| Compound | Symmetry | Method | Spontaneous polarisation [μC/cm²] |
|---|---|---|---|
| niobium dioxide bromide | Ama2, #40 | vdW-DF-cx, at 0 K, by one route | 33.6 |